First-principles data

[LAK on r2SCAN geometries] amorphous InGaZnO4, Zn atom (neighbours O at 1.92, 1.99, 2.01 and 2.01 Å; H at 1.76 Å; nearest metal Zn at 2.79 Å; 1.76 Å from the defect) at interstitial H (charge 0; as H on metal; nearest metals Zn at 1.7 Å, Zn at 1.8 Å, In at 2.4 Å, Zn at 2.5 Å and In at 3.2 Å) (remark: a learned potential made the glass; the isotropic part lacks core polarization; this form is never the stable one in HSE06): ⁶⁷Zn isotropic hyperfine parameter A_iso = -42.9 MHz, ⁶⁷Zn HFC tensor principal value of least magnitude = -26.4 MHz, principal ⁶⁷Zn hyperfine coupling constant of intermediate magnitude = -45.9 MHz, ⁶⁷Zn hyperfine principal value (largest in magnitude) = -56.5 MHz